DFT results

| Formula | Symmetry | Case | Functional | Remark | Result |
|---|---|---|---|---|---|
| MoRe2S3Se2Te | No. 8 | - | r²SCAN+D3(BJ) | doubtful: the gap is so narrow that the bands may be inverted | CBM effective mass 0.74 m0 |
| Mo5Nb2Ta | No. 139 | on the lattice of TaW2Mo5 | HSE06 | - | theoretical energy gap 0.00 eV |